Computed values

PBEsol gives hexagonal ordered Nb0.75Ta0.25N in No. 187 (cell parameters taken from Nb3VN4) a mean nearest-neighbour distance of 2.155 Å and a ⟨d⟩ from the Ta site to its 6 NNs of 2.155 Å.

r²SCAN gives NbTa2VC4 in P4/mmm (on the lattice of HfTa2VC4) a mean nearest-neighbour distance of 2.221 Å and a ⟨d⟩ from the Nb site to its 6 NNs of 2.222 Å.

PBEsol gives tetragonal Ga2AlP3 in No. 119 (cell parameters taken from In2AlP3) a mean nearest-neighbour distance of 2.483 Å and a ⟨d⟩ from the Ga site to its 4 NNs of 2.485 Å.

PBEsol gives cubic SrTe in No. 225 (cell parameters taken from BaTe) a mean nearest-neighbour distance of 3.475 Å and a ⟨d⟩ from the Sr site to its 6 NNs of 3.475 Å.